Simulation summary

## β-gallium oxide, Be–Zr defect pair (Be_Ga–Zr_Ga), charge +1, spin 1/2, on the Ga site with 4 O at a mean 1.84 Å and the Ga site with 6 O at a mean 2.00 Å, about C1 symmetry, nucleus: Zr with 6 O at 2.02 to 2.16 Å, part of the defect, 4.69 Å from the atom with the most spin
r2SCAN on HSE06 geometries results
remark: the isotropic part is numerically unsure by about 3 MHz; the isotropic part lacks core polarization; in a test radical the isotropic part was over 25% off the all-electron value
a_iso(⁹¹Zr): -0.10 MHz

## monoclinic ZrO2 (space group P21/c), Al on Zr's site next to a vacancy of O, charge 0, spin 1/2, on the O site with 3 Zr at a mean 2.09 Å, about C1 symmetry, nucleus: Zr with 6 O at 2.04 to 2.29 Å, 3.45 Å from the atom with the most spin
r2SCAN on HSE06 geometries results
remark: hardly checked against measurements for such a metal; much of the isotropic part may be the PAW potential's error; the isotropic part is numerically unsure by about 3 MHz; the orbital term is left out, and may be large; the isotropic part lacks core polarization; in a test radical the isotropic part was over 25% off the all-electron value
a_iso(⁹¹Zr): -52.5 MHz

## HfZrO4 (space group Pc), Ga on Hf's site next to Ta on Hf's site, polar orthorhombic phase, Hf and Zr in alternate (001) planes, charge +1, spin 1/2, about C1 symmetry, nucleus: Zr with 7 O at 2.01 to 2.35 Å, 2.35 Å from the atom with the most spin
r2SCAN on HSE06 geometries results
remark: a lower, rearranged state exists; the isotropic part is numerically unsure by about 3 MHz; the isotropic part lacks core polarization; in a test radical the isotropic part was over 25% off the all-electron value
a_iso(⁹¹Zr): 4.26 MHz

## o-hafnium oxide (space group Pca21), Zr–Zr defect pair (Zr_Hf–Zr_Hf), charge -1, spin 1/2, about C1 symmetry, nucleus: Zr with 7 O at 2.08 to 2.40 Å, part of the defect, 3.23 Å from the atom with the most spin
PBEsol on HSE06 geometries results
remark: hardly checked against measurements for such a metal; much of the isotropic part may be the PAW potential's error; the isotropic part is numerically unsure by about 3 MHz; the electron may be partly the host's own; the orbital term is left out, and may be large; the isotropic part lacks core polarization
a_iso(⁹¹Zr): 32.0 MHz